DFT results

PBE predicts that hexagonal BrCl2Rb3 (#187) (+2.4% uniaxial deformation along [0001]) has a mean transverse strain of -0.605 %. PBEsol predicts that InGaAl2Se6 (R3) (+1% uniaxial strain along [11-20]) has a mean transverse strain of -0.301 %. PBEsol gives trigonal Cu2GaInO4 (#164) (+1% uniaxial deformation along [0001]) a mean transverse strain of -0.390 %. PBEsol gives Y2SiWO8 (I-4) (+0.5% uniaxial strain along [001]) a mean transverse strain of -0.112 %. PBE predicts that rhombohedral C3Hf2W2 (#166) (+0.5% uniaxial deformation along [0001]) has a mean transverse strain of -0.100 %. PBE+D3(BJ) predicts that trigonal Hf4SSe6Te (#156) (-1.5% uniaxial deformation along [1-100]) has a mean transverse strain of 0.273 %. PBEsol gives t-HfO2 (+1.2% uniaxial deformation along [001]) a mean transverse strain of -0.127 %. PBE gives rhombohedral CoNiSi4 (#166) (+3% uniaxial deformation along [0001]) a mean transverse strain of -0.650 %. PBEsol gives trigonal Bi2Mg2Sr (#164) (-1.2% uniaxial deformation along [11-20]) a mean transverse strain of 0.321 %. PBEsol predicts that VMo4Si10 (I4/mmm) (+0.8% uniaxial strain along [001]) has a mean transverse strain of -0.148 %. PBE gives GeSi4 (R3m) (-1% uniaxial strain along [0001]) a mean transverse strain of 0.165 %. r2SCAN predicts that trigonal Si3Sn (#156) (+2.4% uniaxial deformation along [1-100]) has a mean transverse strain of -0.445 %. PBEsol gives NiFe (P-6m2) (-0.8% uniaxial strain along [1-100]) a mean transverse strain of 0.266 %. PBEsol gives rhombohedral Ge4Se3Te (#160) (+2.4% uniaxial deformation along [0001]) a mean transverse strain of -0.485 %. PBEsol predicts that tetragonal Ba2O6SnZr (#123) (-1% uniaxial deformation along [001]) has a mean transverse strain of 0.228 %. PBEsol gives trigonal CdCu2O4Sn (#164) (-3% uniaxial deformation along [1-100]) a mean transverse strain of 0.847 %. PBEsol predicts that rhombohedral As3Ga2In2Sb (#160) (-0.75% uniaxial deformation along [0001]) has a mean transverse strain of 0.175 %. PBE gives rhombohedral Ga3InO6 (#146) (-1.2% uniaxial deformation along [0001]) a mean transverse strain of 0.268 %. PBEsol gives tetragonal As2CuIn3Se2 (#115) (-1.5% uniaxial deformation along [110]) (remark: doubtful) a mean transverse strain of 0.610 %. PBEsol predicts that trigonal Cd8S3Te5 (#156) (-1% uniaxial deformation along [0001]) has a mean transverse strain of 0.325 %. PBEsol predicts that NaMnSb (P4/nmm) (+2% uniaxial strain along [110]) has a mean transverse strain of -0.481 %. PBEsol gives rhombohedral Ga4InSb5 (#160) (-1% uniaxial deformation along [0001]) a mean transverse strain of 0.257 %. PBEsol gives rhombohedral Ge3N8Si3 (#146) (-1.5% uniaxial deformation along [0001]) a mean transverse strain of 0.307 %. PBEsol gives Sn7Si5 (P3m1) (-1.2% uniaxial strain along [11-20]) a mean transverse strain of 0.366 %.